First-principles data

compound & symmetry & case & theory & result \\
\hline
SnSe2 (stannic selenide) & R-3m & (0001) face, Se termination above Sn & r²SCAN+rVV10 & perpendicular relaxation of the outermost selenium atoms away from the slab's central plane 0.00 Å \\
In2Si1.8Ge0.2O7 & C2/m & randomly substituted solid solution & r²SCAN & volume 12.1 Å³ per atom \\